First-principles data

r2SCAN meta-GGA run on post-perovskite MgGeO3 (Cmcm), Hf substituting for Mg, 1 in 6 finished: a = 3.108 Å, lattice parameter b = 9.824 Å, c lattice constant = 7.034 Å, average distance from the dopant site to its 8 nearest neighbors = 2.202 Å, volume change per atom = 15.12 %
MACE-MPA-0 (machine-learned potential) run on GaAl2Li3O6 (Cm, #8) finished: polycrystalline shear modulus in the Voigt-Reuss-Hill approximation = 43.78 GPa, Young's modulus (Voigt–Reuss–Hill average) = 112.1 GPa, frequency of the highest optical mode at Γ in the computed cell = 850.6 1/cm, LiAlO2–LiGaO2 mixing energy (R3m endmembers as reference) = -5.927 meV per atom, νH = 0.281, speed of sound (longitudinal, polycrystalline) = 6.797 km s⁻¹
DFT (PBEsol) run on Pt9Ca2Sr (C2/m, #12), Mg_Ca, 1 in every 6 substituted finished: near-Fermi-level density of states (DOS, window half-width ≈ 0.4 eV) = 0.581 states/eV per atom
HSE06 hybrid DFT run on AgPtCu10 (I4/mmm) finished: heat of formation = -0.02 eV/atom
r2SCAN meta-GGA run on CoPdZn2 (P4/mmm) finished: near-Fermi-level density of states (DOS, window half-width ≈ 0.2 eV) = 0.474 states/eV per atom, mean magnitude of the group velocity on the Fermi surface = 3.856 10⁵ m/s
DFT (PBEsol) run on TlCO2H, (001) surface slab, approximately 9 Å thick, with S on the outermost O sites finished: E_vac − E_VBM = 5.89 eV
HSE06+D3 run on N2S3Cl2 (thiodithiazyl dichloride) (P21, #4), nanosheet, 1-layer finished: calculated direct band gap = 2.867 eV, mh* (harmonic average over directions) = 1.486 m_e
optB86b-vdW run on BiCaBaBr (R-3m, #166), V_Bi×, supercell of 32 atoms (remark: doubtful: the moment doesn't fit the electron count, so bands are partly filled on this k-mesh) finished: calculated widest DOS gap near the Fermi level EF = 0.574 eV, calculated E_gap (HOMO-LUMO) = 0.000 eV
DFT (PBEsol) run on TiVO4 (C2221) finished: heat of formation = -2.74 eV/atom
HSE06 hybrid DFT run on NbTiPb2O6 (P4/mmm, #123), Hf_Ti, 1 in every 4 substituted finished: substitution energy = -0.58 eV
MS-PBEl run on SnTe3 (110) surface (P4/mmm, #123), t_film = 9.4 Å (remark: doubtful: it includes the strain energy of another functional's geometry) finished: surface energy γ = 0.13 J m-2
DFT (PBEsol) run on ThZrTiO6 (Cm), (010) surface, 7.8 Å film finished: calculated band-gap energy = 3.25 eV
DFT-LDA run on InMo3S3 (P63/m, #176) (remark: doubtful: it includes the strain energy of another functional's geometry) finished: heat of formation = -0.60 eV/atom
r2SCAN meta-GGA run on In3Ti4 (0001) surface (P63/m, #176), t_film = 11.8 Å finished: surface energy γ = 1.32 J m-2
DFT-LDA run on Cd2MgSTe2 (11-20) surface (P3m1, #156), t_film = 6.6 Å finished: E_vac − E_VBM = 5.79 eV
r2SCAN meta-GGA run on Cu4Ta5Ge4 (101) surface (I4/m, #87), t_film = 6.9 Å finished: surface energy γ = 2.28 J m-2
HSE06 hybrid DFT run on Mg3Ir2RhIn3 (P-62m) (remark: doubtful: it includes the strain energy of another functional's geometry) finished: heat of formation = -0.41 eV/atom
BLYP run on MoTi3Si4 (110) surface (Cmc21, #36), t_film = 11.7 Å finished: calculated band-gap energy = 0.00 eV
HSE06 hybrid DFT run on Sn5Pd (Fmmm, #69), Ga_Sn (site 1 of 3), 1 in every 20 substituted finished: substitution energy = -0.03 eV
DFT (PBEsol) run on AuSiAs (P1, #1), V_As×, 36-atom simulation cell, with respect to the elemental phases finished: ΔEf = 2.53 eV
HSE06 hybrid DFT run on ordered ScAs0.25Sb0.75 (Cmmm, #65), Sb_As×, supercell of 32 atoms finished: near-Fermi-level density of states (DOS, window half-width ≈ 0.4 eV) = 0.124 states/eV per atom
r2SCAN meta-GGA run on CdSe (cadmium selenide) (P42/mnm, #136), (001) surface plane, t_film = 6.5 Å finished: E_vac − E_VBM = 5.77 eV; vs experimental value: CdSe (wurtzite, P63mc): ionisation energy = 6.62 eV (photothreshold)
SevenNet-l3i5 (machine-learned potential) run on ordered HfTa0.5Nb0.5O4 (Cmm2, #35) finished: B0 = 214 GPa
r2SCAN meta-GGA run on In2BaO4 (Fd-3m, #227), V_O×, supercell of 28 atoms finished: mean radial shift ⟨Δr⟩ of the defect's first neighbours (negative if inward) = -0.026 Å, maximum atomic displacement in the host lattice = 1.109 Å
SevenNet-0 (machine-learned potential) run on ordered HfSnS2.5Se1.5 (Pm, #6), Sn_S× (site 2 of 5), 24-atom simulation cell, with respect to the elemental phases (remark: doubtful: it includes the strain energy of another functional's geometry) finished: ΔEf = 2.58 eV
r2SCAN meta-GGA run on Sc7CBr12 (R3), I substituting for Br (site 3 of 4), 1 in 24 finished: near-Fermi-level density of states (DOS, window half-width ≈ 0.4 eV) = 0.388 states/eV per atom
DFT (PBEsol) run on NaRb2As (P63/mmc, #194) (remark: doubtful: the gap is so narrow that the bands may be crossed or inverted) finished: calculated band-gap energy = 0.13 eV
r2SCAN meta-GGA run on Al4NbTi (Pm, #6) finished: calculated density = 4.349 g/cm3, avg. NN distance rNN = 2.712 Å, average distance between Ti and its 12 nearest neighbours = 2.825 Å, average distance between Nb and its 12 nearest neighbours = 2.842 Å
r²SCAN+SOC run on Bi2O2Te (bismuth oxytelluride) (I4/mmm, #139), Ge_Te, 1 in every 5 substituted (remark: doubtful: it includes the strain energy of another functional's geometry) finished: substitution energy = 1.76 eV
HSEsol run on ordered Mg0.2Zn0.8S0.8Se0.2 (100) surface (Imm2, #44), t_film = 7.7 Å finished: electron affinity (EA) = 3.29 eV
DFT (PBEsol) run on Sn2Au2Sr (010) surface (P21/m, #11), t_film = 4.6 Å finished: calculated band-gap energy = 0.00 eV
PET-MAD-S 1.6 (machine-learned potential) run on ordered Hf0.5Ti0.5Ir2Zn (P4/mmm, #123), Ti_Ir×, 32-atom simulation cell, with respect to the elemental phases finished: ΔEf = 1.75 eV